Computed values

compound	case	method	remark	result
dissociation of adsorbed SiH2Cl2 into adsorbed SiH2Cl and Cl on the Si-terminated C54-TiSi2(111) surface precovered with 3.7 N(CH3)2/nm²	1.36 nm² of surface per periodic cell	harmonic transition-state theory on optB88-vdW//rev-vdW-DF2	the same calculation in rev-vdW-DF2 missed its lab check on clean surfaces' barriers; an adsorbed state may be short-lived; it may split as it lands; the layer rearranges into a higher form than its reference, and a lower one may exist	200 °C forward rate constant, log10(k/s⁻¹) 0.6; 300 °C forward rate constant, log10(k/s⁻¹) 2.5; 400 °C forward rate constant, log10(k/s⁻¹) 3.8
antiparallel bilayer of BN sliding from Ab Ba to Ab Cb stacking	stacking listed bottom to top, anions in uppercase	optB86b-vdW	not checked against measurements	lattice constant (fixed at the monolayer value) 2.510 Å